DFT results

Ga solute at the Σ3 (111)[1-10] STGB in fcc Cu (one solute atom per 0.66 nm²) was studied in r²SCAN (remark: only its sign was checked against measurements), where its Rice-Wang strengthening energy per solute atom (positive = strengthening, negative = embrittling), solute in its most stable site on either fracture surface equals -0.49 eV and its ΔW_sep (solute at its lowest-energy fracture-surface site) equals -0.12 J m⁻².
F dopant in an interstitial position at the Σ5 [001](310) symmetric tilt grain boundary in RuAl of CsCl type (one solute atom per 0.84 nm²) was studied in RPBE (remark: not checked against measurements), where its Rice-Wang strengthening energy per solute atom (positive = strengthening, negative = embrittling), solute in its most stable site on either fracture surface equals -2.94 eV.
interstitial C at the coincidence interface of NiAl(110) with bcc Ta(110) (one solute atom per 0.70 nm², matched at 2:3 surface cells, rotated by 0°, Ta strained by 0.1% and 0.1%) was studied in RPBE (remark: the same calculation in r2SCAN missed its lab check; an idealized interface, with no sites tried inside the Ta; the conductor would break within itself first), where its Rice-Wang change in cleavage work per impurity atom (negative when embrittling), impurity left on the NiAl side of the cleaved interface equals 1.66 eV.
Mn substituting for Ni at the (110) twin boundary in MnP-type NiSi (one solute atom per 0.68 nm²) was studied in PBEsol (remark: not checked against measurements; the fracture surfaces are metastable), where its Rice-Wang strengthening energy per solute atom (positive = strengthening, negative = embrittling), solute in its most stable site on either fracture surface equals 0.73 eV.
interstitial H at the Σ3 (112)[1-10] symmetric tilt grain boundary in L12 Al3Sc (one solute atom per 1.64 nm²) was studied in RPBE (remark: not checked against measurements; the cut leaves faces that lie above the crystal's plain ones), where its Rice-Wang strengthening energy per solute atom (positive = strengthening, negative = embrittling), solute in its most stable site on either fracture surface equals -0.72 eV.
W at the Σ9 (114)[1-10] symmetric tilt grain boundary in bcc Mo (one solute atom per 0.84 nm²) was studied in r²SCAN (remark: only its sign was checked against measurements), where its Rice-Wang strengthening energy per solute atom (positive = strengthening, negative = embrittling), solute in its most stable site on either fracture surface equals -0.03 eV and its ΔW_sep (solute at its lowest-energy fracture-surface site) equals -0.01 J m⁻².
Within RPBE, Mn solute at the Σ9(114)[1-10] STGB in fcc Ir (one solute atom per 1.25 nm²) (remark: only its sign in r2SCAN was checked against measurements; the parted cell's thin grains changed as it relaxed) is found to have a Rice-Wang strengthening energy per solute atom (positive = strengthening, negative = embrittling), solute in its most stable site on either fracture surface of -0.09 eV.
B at the coincidence interface between Cu(111) and bcc Ta(110) (one solute atom per 0.78 nm², matched at 14:10 surface cells, rotated by 10.2°, Ta strained by 3.1% and -2.7%) was studied in r²SCAN (remark: this method missed its lab check; an idealized interface, with no sites tried inside the Ta; the conductor would break within itself first), where its solute-induced change in the work of separation per solute atom in the Rice-Wang model, solute on the Cu side after fracture (negative = embrittling) equals 1.54 eV and its change in work of separation per unit area (solute on the Cu fracture surface) equals 0.32 J m⁻².
Si substituting for Al at the coincidence interface of Al-terminated θ-CuAl2(001) with TiN(001) (one solute atom per 0.72 nm², matched at 1:4 surface cells, rotated by 0°, TiN strained by 0.3% and 0.3%) was studied in RPBE (remark: the same calculation in r2SCAN missed its lab check; an idealized interface, with no sites tried inside the TiN), where its Rice-Wang change in cleavage work per impurity atom (negative when embrittling), impurity left on the TiN side of the cleaved interface equals 0.93 eV.
Within r²SCAN, S substituting for Si at the coincidence interface of C54 TiSi2(001) with Ru(0001) (one solute atom per 0.79 nm², matched at 1:3 surface cells, rotated by 29.9°, Ru strained by 2% and 1.4%, with a the shortest axis and c the longest) (remark: this method missed its lab check; an idealized interface, with no sites tried inside the Ru; the conductor would break within itself first) is found to have a Rice-Wang change in cleavage work per impurity atom (negative when embrittling), impurity left on the TiSi2 side of the cleaved interface of -1.42 eV and a change in work of separation per unit area, solute on the TiSi2 fracture surface of -0.29 J m⁻².
Pb impurity at the Σ7 (321)[-111] symmetric tilt grain boundary of face-centered cubic Au (one solute atom per 0.95 nm²) was studied in r²SCAN (remark: only its sign was checked against measurements), where its Rice-Wang strengthening energy per solute atom (positive = strengthening, negative = embrittling), solute in its most stable site on either fracture surface equals -1.00 eV and its ΔW_sep (solute at its lowest-energy fracture-surface site) equals -0.17 J m⁻².
Within RPBE, interfacial Al in the Cu(111)/N-TaN(0001) coincidence interface (N-terminated TaN, WC structure type) (one solute atom per 0.66 nm², matched at 4:3 surface cells, rotated by 30°, TaN strained by -0.6% and -0.6%) (remark: the same calculation in r2SCAN missed its lab check; an idealized interface, with no sites tried inside the TaN; the fracture surfaces are metastable) is found to have a solute-induced change in the work of separation per solute atom in the Rice-Wang model, solute on the Cu side after fracture (negative = embrittling) of 0.56 eV.
H solute at the Σ7(21-30)[0001] STGB in hcp Ru (one solute atom per 0.61 nm²) was studied in PBEsol (remark: only its sign in r2SCAN was checked against measurements; the host has moments that may be an artifact), where its change in Griffith work of interfacial separation per solute atom (Rice-Wang, negative if embrittling), solute kept at the site where cleavage finds it equals -0.46 eV.
Sb substituting for Si at the symmetric Σ3 [1-10] tilt grain boundary with (112) boundary plane in fluorite CoSi2 (one solute atom per 1.04 nm²) was studied in PBEsol (remark: not checked against measurements; the fracture surfaces are metastable), where its Rice-Wang strengthening energy per solute atom (positive = strengthening, negative = embrittling), solute in its most stable site on either fracture surface equals -1.57 eV.
Ag substituting for Al at the Σ5 (310)[001] symmetric tilt grain boundary in CsCl-type NiAl (one solute atom per 0.78 nm²) was studied in PBEsol (remark: not checked against measurements), where its Rice-Wang strengthening energy per solute atom (positive = strengthening, negative = embrittling), solute in its most stable site on either fracture surface equals -0.33 eV.
Within r²SCAN, interstitial H at the Si-terminated NiSi2(111)/Ta-terminated WC-type TaN(0001) coincidence interface (one solute atom per 0.88 nm², matched at 7:12 surface cells, rotated by 10.9°, TaN strained by -1% and -1%) (remark: this method missed its lab check; an idealized interface, with no sites tried inside the TaN; the host has moments that may be an artifact; the conductor would break within itself first) is found to have a Rice-Wang change in cleavage work per impurity atom (negative when embrittling), impurity left on the TaN side of the cleaved interface of -1.22 eV and a change in work of separation per unit area, solute on the TaN fracture surface of -0.22 J m⁻².
N interstitial at the (112)[1-10] symmetric tilt GB in C11b WSi2 (one solute atom per 0.82 nm²) was studied in PBEsol (remark: not checked against measurements), where its change in Griffith work of interfacial separation per solute atom (Rice-Wang, negative if embrittling), solute kept at the site where cleavage finds it equals -1.93 eV.
Within r²SCAN, Cl substituting for Al at the coincidence interface of Al3Sc(111) with Ti-terminated TiN(111) (one solute atom per 0.87 nm², matched at 1:4 surface cells, rotated by 0°, TiN strained by -3.4% and -3.4%) (remark: this method missed its lab check; an idealized interface, with no sites tried inside the TiN; the conductor would break within itself first) is found to have a Rice-Wang change in cleavage work per impurity atom (negative when embrittling), impurity left on the TiN side of the cleaved interface of -3.53 eV and a change in work of separation per unit area, solute on the TiN fracture surface of -0.65 J m⁻².
Within RPBE, Cl segregated to the coincidence interface between Ir(111) and N-terminated wurtzite AlN(000-1) (one solute atom per 0.77 nm², matched at 4:3 surface cells, rotated by 30°, AlN strained by 1% and 1%) (remark: the same calculation in r2SCAN missed its lab check; an idealized interface, with no sites tried inside the AlN; includes a transfer of charge that parted faces wouldn't have) is found to have a Rice-Wang change in cleavage work per impurity atom (negative when embrittling), impurity left on the AlN side of the cleaved interface of -3.11 eV.
Within PBEsol, S substituting for Cu at the coincidence interface of Al-terminated θ-CuAl2(001) with O-terminated α-quartz SiO2(0001) (one solute atom per 1.08 nm², matched at 3:5 surface cells, rotated by 15°, SiO2 strained by 3.5% and -0.4%) (remark: the same calculation in r2SCAN missed its lab check; an idealized interface, with no sites tried inside the SiO2; the partner has distorted; the conductor would break within itself first; the fracture surfaces are metastable; the bare oxygen-rich face may have a lower form) is found to have a Rice-Wang change in cleavage work per impurity atom (negative when embrittling), impurity left on the CuAl2 side of the cleaved interface of 0.09 eV.
zinc at the coincidence-lattice interface of ruthenium (0001) with the nitrogen-terminated (111) face of TiN (one solute atom per 1.01 nm², matched at 16:13 surface cells, rotated by 13.9°, TiN strained by 0.3% and 0.3%) was studied in PBEsol (remark: the same calculation in r2SCAN missed its lab check; an idealized interface, with no sites tried inside the TiN), where its Rice-Wang change in cleavage work per impurity atom (negative when embrittling), impurity left on the TiN side of the cleaved interface equals -0.61 eV.
Within r²SCAN, interstitial O at the coincidence interface of tetragonal MoSi2(110) with bcc Ta(110) (one solute atom per 1.06 nm², matched at 3:7 surface cells, rotated by 24.7°, Ta strained by 1.4% and -3.1%) (remark: this method missed its lab check; an idealized interface, with no sites tried inside the Ta; the conductor would break within itself first) is found to have a Rice-Wang change in cleavage work per impurity atom (negative when embrittling), impurity left on the MoSi2 side of the cleaved interface of 0.37 eV and a change in work of separation per unit area, solute on the MoSi2 fracture surface of 0.06 J m⁻².
P on the Ti site at the (131) twin boundary in C54 TiSi2 (one solute atom per 0.73 nm², with a the shortest axis and c the longest) was studied in RPBE (remark: not checked against measurements), where its change in Griffith work of interfacial separation per solute atom (Rice-Wang, negative if embrittling), solute kept at the site where cleavage finds it equals -1.46 eV.
Within r²SCAN, N at the Σ11 (113)[1-10] symmetric tilt grain boundary in fcc Rh (one solute atom per 0.84 nm²) (remark: only its sign was checked against measurements) is found to have a change in Griffith work of interfacial separation per solute atom (Rice-Wang, negative if embrittling), solute kept at the site where cleavage finds it of -1.43 eV and a Δ(2γ_int), solute left at its as-cleaved site of -0.27 J m⁻².